With LDA on r2SCAN+rVV10 geometries, we obtain for an isolated slab with 2 metal-atom layers built from bulk ferroelectric Pca21 HfO2 in the (010) orientation (polar axis c, with 2 H2O taken up on each face per 26 Å² cell) (remark: not checked against measurements) an energy relative to the bulk monoclinic (P21/c) phase and free H2O at 0 K of -316.3 meV per cation and an energy of the crystal that it was cut from relative to the bulk monoclinic (P21/c) phase of 48.6 meV per cation. Calculations on a free-standing (001) film of 8 cation layers cut from monoclinic (P21/c) Hf0.5Zr0.5O2 (Hf and Zr in alternate planes, with 2 H2O taken up on each face per 27 Å² cell) with r2SCAN+rVV10 (remark: not checked against measurements) yield an energy relative to the bulk monoclinic (P21/c) phase and free H2O at 0 K of -9.0 meV per cation and an energy of the crystal that it was cut from relative to the bulk monoclinic (P21/c) phase of 0.4 meV per cation. Calculations on a T-phase (P42/nmc) ZrO2 (112) film with 8 layers of metal ions and vacuum on both sides (indexed on a 3.6 × 3.6 × 5.2 Å cell, with 4 H2O taken up on each face per 37 Å² cell) with PBEsol on r2SCAN+rVV10 geometries (remark: not checked against measurements; it may have no barrier to the lower form; only metastable) yield an energy relative to the bulk monoclinic (P21/c) phase and free H2O at 0 K of -107.6 meV per cation.